Simulation summary

r2SCAN run on NaTc3As2 (space group C2/m) finished: net moment = 0.00 μB per atom
HSE06 run on rhombohedral BiFeO3 (space group R3c) finished: net moment = 0.00 μB per atom [measured: BiFeO3 (perovskite): saturation moment per atom = 0.01 μB (in a saturating field, 5 K, weak ferromagnetism of canted antiferromagnet, epitaxial film, SQUID magnetometry)]
r2SCAN run on Zr3NbC4 (space group Pm-3m) finished: net moment = 0.00 μB per atom
r2SCAN run on Ag-Au compound Ag6Au7 (space group R-3m) finished: net moment = 0.00 μB per atom
r²SCAN+U run on Dy2NiMnO6 (space group P21/c) (remark: 4f moments left out) finished: net moment = 0.50 μB per atom
r²SCAN+D4 run on lithium tantalum fluoride (LiTaF6) (space group R-3) finished: net moment = 0.00 μB per atom
r²SCANh run on titanite-type CaAlSiO4F finished: net moment = 0.00 μB per atom
r²SCAN+D4 run on Y2SiCl2 (space group R-3m) finished: net moment = 0.00 μB per atom
r2SCAN run on Sc-Ag compound ScAg4 (space group I4/m) finished: net moment = 0.00 μB per atom
r2SCAN run on yttrium rhodium germanide (Y2Rh2Ge) (space group C2/c) finished: net moment = 0.00 μB per atom
r²SCAN+rVV10 run on Cu6As4S9 (space group P1) finished: net moment = 0.00 μB per atom
HSE06+D3 run on GeSe2 (space group P-3m1) finished: net moment = 0.00 μB per atom
r2SCAN run on silver copper aluminum oxide (AgCuAl2O4) (space group P-6m2) finished: net moment = 0.00 μB per atom
r²SCANh run on pseudobrookite-type CoTi2O5 finished: net moment = 0.00 μB per atom
r²SCAN+U run on dysprosium manganese palladium oxide (Dy2MnPdO6) (space group P21/c) (remark: 4f moments left out) finished: net moment = 0.00 μB per atom
r2SCAN run on calcium gallium sulfide (CaGa2S4) (space group Cccm) finished: net moment = 0.00 μB per atom
r2SCAN run on AsTeSe2 (space group P1) finished: net moment = 0.00 μB per atom
r2SCAN run on Mn-Ir compound MnIr2 (space group Cm) finished: net moment = 0.00 μB per atom
r2SCAN run on Ba-Pd-Al compound BaPd2Al5 (space group P4mm) finished: net moment = 0.00 μB per atom
r2SCAN run on V2CAs MAX phase finished: net moment = 0.00 μB per atom
r²SCAN+D4 run on Al2Si2O5(OH)4 (space group P1) finished: net moment = 0.00 μB per atom
r²SCAN+rVV10 run on OsSbS (space group P21/c) finished: net moment = 0.00 μB per atom
r²SCAN+rVV10 run on aluminum bismuth arsenide (Al4BiAs3) (space group P-43m) finished: net moment = 0.00 μB per atom
r2SCAN run on La2SeS2 (space group P-3m1) finished: net moment = 0.00 μB per atom